rev-vdW-DF2 run on α-cristobalite SiO2(101) with 4.9 single silanols per nm², band of the bend of OH bonded to Hf and Si (one mode per cell) at the reacting site after the step O-HfI3* + H2S → O-HfI2(SH)* + HI (earlier: HfI4 binds at O-H and loses I as HI), 1.6 nm² cell (remark: such values missed their lab check in r2SCAN+rVV10; the product may have lower forms) finished: harmonic vibrational frequency = 1067 cm^-1